{"formula": "MgKRbH4", "sg": "I4mm", "case": "neutral rubidium antisite on the potassium site, 63-atom cell, from the pure elements", "xc": "DFT-PBEsol", "formation energy E_f [eV]": 0.04}
{"formula": "InGa5Te4S2", "sg": "Cm", "case": "sheet, 2 layers", "xc": "HSE06+D3(BJ)", "theoretical Eg (direct) [eV]": 2.018, "hole effective mass mh* harmonically averaged over directions [m₀]": 1.504}
{"formula": "VCu2AgSe4", "sg": "P-42m", "case": "neutral missing silver atom, 32-atom cell, from the pure elements", "xc": "DFT (r2SCAN)", "formation energy E_f [eV]": 0.67}
{"formula": "CsRbH2", "sg": "P4/mmm", "case": "K substituting for Cs, 1 in 8", "xc": "DFT (r2SCAN)", "energy of substitution [eV]": 0.13}
{"formula": "ZrGe3", "case": "(001) film, about 10 Å thick", "xc": "hybrid DFT (HSE06)", "theoretical E_gap [eV]": 0.00}
{"formula": "In3AlSb4", "sg": "C2/m", "case": "(100) surface, 7.0 Å film", "xc": "DFT (LDA)", "remark": "doubtful: it includes the strain energy of another functional's geometry", "γ_surf [J m⁻²]": 0.57}
{"formula": "Ti5HfTe18", "sg": "P1", "xc": "HSE12s", "remark": "doubtful: it includes the strain energy of another functional's geometry", "HfTe3–TiTe3 mixing energy (P21/m endmembers as reference) [meV/atom]": 3.432}
{"formula": "AlGa3Zn2O8", "sg": "R-3m", "case": "neutral missing oxygen atom (next to 1 Al, 2 Ga and 1 Zn), 28-atom cell", "xc": "HSE06@PBE", "theoretical max. energy gap near EF [eV]": 2.503, "theoretical highest occupied to lowest unoccupied eigenvalue gap [eV]": 2.503}